Calculated properties

| crystal | symmetry | functional | result |
|---|---|---|---|
| rhombohedral Zn4MgS4Te | R3m, no. 160 | HSEsol+SOC | computed Eg^dir 0.818 eV |
| cubic PtPN | P213, no. 198 | DFT-r2SCAN | mean atomic volume 12.3 Å3/atom |
| NbSiC2 | P63mc | SevenNet-l3i5 (machine-learned potential) | E_f 0.06 eV atom⁻¹ |
| tetragonal Ga2AlGe | P4/mmm, no. 123 | DFT-PBEsol | product of resistivity and electron mean free path along the c direction 5.789 10⁻¹⁶ Ω m² |